Computed values

Q: What does r2SCAN meta-GGA give for GaSn₂V₂ (space group Cmce)?
A: The L* (CIELAB colour) is 78, the CIELAB red-green coordinate a* is 0.00, the CIELAB b* is 3 and the CIE 1976 a,b chroma is 3.

Q: What does r2SCAN meta-GGA give for ordered Zr₀.₇₅Ti₀.₂₅Ru (space group Pmmm)?
A: The L* (CIELAB colour) is 78, the CIELAB red-green coordinate a* is 1, the CIELAB b* is 1 and the CIE 1976 a,b chroma is 1.

Task: estimate the r2SCAN meta-GGA result for TbIrSi (space group Pnma).
Answer: L* (CIELAB colour) 70, CIELAB red-green coordinate a* -1, CIELAB b* -1 and CIE 1976 a,b chroma 1

Q: What does r2SCAN meta-GGA give for Cu₅Ge₃Sr₂ (space group Ibam)?
A: The L* (CIELAB colour) is 80, the CIELAB red-green coordinate a* is 2, the CIELAB b* is 11 and the CIE 1976 a,b chroma is 11.